DFT results

Formula & Space group & Theory & Result \\
\hline
CaBi2Se4 & R-3m & r2SCAN+rVV10 shifted to the HSE06 gap & no(589 nm) 4.22; index of refraction along c at a wavelength of 589 nm 3.74 \\
monoclinic Na3CuF7 & Cm & r2SCAN shifted to the HSE06 gap & n (λ = 589 nm, E at 13° to c) 1.50; real part of the refractive index for E ∥ b at 589 nm 2.32; RI at 589 nm (vibration direction 40° from a) 3.05 \\
Fe3(P2O7)2 & P21/c & r2SCAN+U shifted to the HSE06 gap & real part of the refractive index for E ∥ b at 589 nm 1.74; refractive index along a* (λ = 589 nm) 1.84; index of refraction along c at a wavelength of 589 nm 1.88 \\
monoclinic C11H17NO4 & Cc & r2SCAN+rVV10 shifted to the HSE06 gap & n (λ = 589 nm, E at 41° to c) 1.52; real part of the refractive index for E ∥ b at 589 nm 1.61; RI at 589 nm (vibration direction 42° from a) 1.63 \\
monoclinic ZnTi(BO3)2 & P21/c & r2SCAN shifted to the HSE06 gap & n (λ = 589 nm, E at 19° to c) 2.01; real part of the refractive index for E ∥ b at 589 nm 2.04; RI at 589 nm (vibration direction 49° from a) 2.09 \\
tetragonal indium oxyfluoride & P41212 & r2SCAN shifted to the HSE06 gap & no(589 nm) 1.76; index of refraction along c at a wavelength of 589 nm 1.83 \\
rhombohedral K2Pb(CO3)2 & R-3m & r2SCAN shifted to the HSE06 gap & no(589 nm) 1.81; index of refraction along c at a wavelength of 589 nm 1.64 \\
Cs2TiNb6O18 & P-3m1 & r2SCAN shifted to the HSE06 gap & no(589 nm) 2.20; index of refraction along c at a wavelength of 589 nm 2.18 \\
KYZnBr6 & P-31c & r2SCAN+rVV10 shifted to the HSE06 gap & no(589 nm) 1.87; index of refraction along c at a wavelength of 589 nm 1.83 \\
triclinic La2NiPuO8 & P-1 & r2SCAN+U shifted to the HSE06 gap & RI at 589 nm (vibration direction 39° from a) 2.20; n (λ = 589 nm, E at 38° to c) 2.60; RI at 589 nm (vibration direction 53° from a) 2.69 \\
monoclinic Rb2Sn3Cl8 & C2/m & r2SCAN+rVV10 shifted to the HSE06 gap & n (λ = 589 nm, E nearly ⊥ bc) 1.97; n (λ = 589 nm, E at 9° to c) 2.00; real part of the refractive index for E ∥ b at 589 nm 2.01 \\
orthorhombic RbSc3O5 & Pnma & r2SCAN shifted to the HSE06 gap & refractive index along the a axis at 589 nm 1.87; real part of the refractive index for E ∥ b at 589 nm 1.96; index of refraction along c at a wavelength of 589 nm 1.92 \\
monoclinic YCd4O(BO3)3 & Cm & r2SCAN shifted to the HSE06 gap & n (λ = 589 nm, E at 12° to c) 1.83; real part of the refractive index for E ∥ b at 589 nm 1.86; RI at 589 nm (vibration direction 22° from a) 1.89 \\
orthorhombic KTlCdGeTe4 & I222 & r2SCAN+rVV10 shifted to the HSE06 gap & refractive index along the a axis at 589 nm 4.15; real part of the refractive index for E ∥ b at 589 nm 3.54; index of refraction along c at a wavelength of 589 nm 3.55 \\
tetragonal Cs2PtI2Br4 & I4/mmm & r2SCAN+rVV10 shifted to the HSE06 gap & no(589 nm) 2.51; index of refraction along c at a wavelength of 589 nm 2.96 \\
Cs2Au2Hg & C2/c & r2SCAN shifted to the HSE06 gap + spin-orbit coupling & RI at 589 nm (vibration direction 31° from a) 2.45; real part of the refractive index for E ∥ b at 589 nm 2.19; n (λ = 589 nm, E at 12° to c) 2.99 \\